{"formula": "orthorhombic Mg3Ag3Au2", "sg": "Pmmm, orthorhombic", "xc": "r²SCAN", "heat of formation [eV per atom]": -0.33}
{"formula": "tetragonal CrReAl", "sg": "I4mm, tetragonal", "xc": "r²SCAN", "heat of formation [eV per atom]": -0.16}